[GGA-PBEsol] triclinic BiPTe2S4 [P1, No. 1]: electron effective mass = 1.31 m_e